Calculated properties

[HISS] V_As+2H defect near the interface of Al2O3 on GaAs(001) with an Ga-terminated surface, 1.7 Å beneath interface 1 in GaAs, upper cation-terminated (001) GaAs–Al2O3 interface (remark: one site in one model; includes a wider rearrangement of the stack; the same calculation in HSE06 missed its lab check): defect transition level (+1/0) above EV of GaAs = 0.52 eV, defect transition level (0/-1) above EV of GaAs = 0.60 eV